Computed values

Ga₂Ca₂O₅ (Ima2, orthorhombic), hole transport
functional: r2SCAN with spin–orbit coupling
Seebeck coefficient at 900 K and a carrier concentration of 1e+18 cm⁻³: 703 μV/K
Seebeck coefficient at 900 K and a carrier concentration of 1e+19 cm⁻³: 505 μV/K
Seebeck coefficient at 900 K and a carrier concentration of 1e+20 cm⁻³: 307 μV/K
Seebeck coefficient at 900 K and a carrier concentration of 1e+21 cm⁻³: 115 μV/K

Ga5P3Se2S (Pmm2), at 600 K
functional: r²SCAN
Λ_median of heat-carrying phonons: 73 nm
median phonon group velocity (heat-carrying modes): 2.4 km s⁻¹
τ_median of heat-conducting phonons: 29 ps

Cu₂O₃ (copper sesquioxide) (R3̄c, rhombohedral), at 600 K
functional: r²SCAN
lattice contribution to the thermal conductivity: 12 W m-1 K-1
isotope-pure lattice thermal conductivity (LTC): 12 W m-1 K-1
κ_lat (grain size 100 nm): 8.3 W m-1 K-1
lattice contribution to the thermal diffusivity: 2.9 mm²/s
isochoric heat capacity per unit volume: 4.12 MJ/(m³ K)
anharmonic phonon line width in % of frequency (heat-capacity-weighted average): 2.1

Ti₂NiO₅ (Cmcm, orthorhombic), at 300 K
functional: r2SCAN+U
a-axis lattice thermal conductivity: 9.4 W m-1 K-1
κph ∥ b: 8.7 W m-1 K-1
κL,c: 8.7 W m-1 K-1

GaInAsP (R3m, rhombohedral), hole transport
functional: r2SCAN with spin–orbit coupling
remark: The undoped crystal's own electrons and holes change the coefficient by 10 μV/K or more up to 10¹⁸ per cm³ at 600 K and up to 10¹⁹ at 900 K, and the second set's often at heavier doping and lower temperature too. Those values, of which some even have their sign reversed, hang on the gap, and on giving electrons and holes the same relaxation time. r2SCAN usually makes a gap too narrow. HSE06 gives these bands a gap of 0.61 eV
maximum power factor divided by relaxation time at room temperature with a Seebeck coefficient magnitude of at least 100 μV/K: 4.3 ×10¹⁰ W/(m K² s)

ZnC₂S₂O₆F₆ (Zn(OTf)2) (R3̄, rhombohedral)
functional: r2SCAN+rVV10
ΔHf: -1.60 eV/atom

marcasite-type RuP2 (Pnnm)
functional: HSE06 with spin–orbit coupling
undoped electrical conductivity over relaxation time at 600 K: 0.00038 ×10¹⁸ per Ω m s
undoped electrical conductivity over relaxation time at 900 K: 0.021 ×10¹⁸ per Ω m s

SnSr₃Se₄ (Pmm2, orthorhombic)
functional: r2SCAN+rVV10
Psp: 11.4 μC cm⁻²
upper-bound estimate of the polarization reversal barrier Eb: 3.6 meV/atom
upper bound to the double-well depth of the polar distortion: 3.6 meV/atom
intrinsic coercive field Ec (upper bound): 2.8 MV/cm
E_nonpolar − E_polar: 3.6 meV/atom

La4NiO8 (Cmmm), electrons
functional: r2SCAN+U with spin–orbit coupling
remark: The undoped crystal's own electrons and holes change the coefficient by 10 μV/K or more up to 10¹⁹ per cm³ at 900 K, and the second set's often at heavier doping and lower temperature too. Those values hang on the gap, and on giving electrons and holes the same relaxation time. HSE06 gives these bands a gap of 2.18 eV
Seebeck coefficient at 900 K and a carrier concentration of 1e+18 cm⁻³: -166 μV/K
Seebeck coefficient at 900 K and a carrier concentration of 1e+19 cm⁻³: -541 μV/K
Seebeck coefficient at 900 K and a carrier concentration of 1e+20 cm⁻³: -379 μV/K
Seebeck coefficient at 900 K and a carrier concentration of 1e+21 cm⁻³: -179 μV/K

Ag₆GeO₈S (I4₁/amd, tetragonal)
functional: r²SCAN
vibrational Helmholtz energy A_vib at 50 K: 60 meV/atom
vibrational Helmholtz energy A_vib at 100 K: 55 meV/atom
vibrational Helmholtz energy A_vib at 200 K: 38 meV/atom
vibrational Helmholtz energy A_vib at 298 K: 13 meV/atom
vibrational Helmholtz energy A_vib at 600 K: -101 meV/atom
vibrational Helmholtz energy A_vib at 1000 K: -308 meV/atom

NaCl-type gallium monotelluride
functional: r²SCAN
phonon cut-off frequency ν_max: 154 cm⁻¹
average phonon frequency: 91 cm⁻¹
Debye characteristic temperature from the first moment of the phonon spectrum: 175 K
max. phononic bandgap width: 0 cm⁻¹
ZPVE: 17.0 meV/atom
specific heat cv at 298 K: 0.248 kJ/(kg K)
experimental value: GaTe (monoclinic, C2/m): Debye temperature 158 K

SnCaTeO₆ (P312, trigonal)
functional: r²SCAN
Frohlich constant for electrons: 1.84
electron polaron binding energy: 122 meV
polaron effective mass m*p (electron): 0.61 m_e
Fröhlich α (holes): 5.69
mean polar LO phonon energy: 65 meV

CdAg₂SiO₄ (I4̄, tetragonal)
functional: r²SCAN
C11: 162 GPa
C12: 107 GPa
C13: 74.0 GPa
C33: 118 GPa
C44: 15.2 GPa
C66: 6.9 GPa

HgP₂ (R3m, rhombohedral), hole transport
functional: HSE06 with spin–orbit coupling
peak τ-scaled power factor σS²/τ at room temperature: 62 ×10¹⁰ W/(m K² s)
peak τ-scaled power factor σS²/τ at 600 K: 150 ×10¹⁰ W/(m K² s)
peak τ-scaled power factor σS²/τ at 900 K: 220 ×10¹⁰ W/(m K² s)

ordered Ga₀.₈Al₀.₂Sb (R3m, rhombohedral), hole transport
functional: HSE06 with spin–orbit coupling
maximum power factor divided by relaxation time at 900 K with a Seebeck coefficient magnitude of at least 100 μV/K: 20 ×10¹⁰ W/(m K² s)

BiTeCl (bismuth tellurium chloride) (P6₃mc, hexagonal), at 600 K
functional: r2SCAN+rVV10
κ-weighted median phonon group velocity for transport along the least conductive direction: 0.83 km s⁻¹
median lifetime of heat-carrying phonons along the direction of lowest thermal conductivity: 15 ps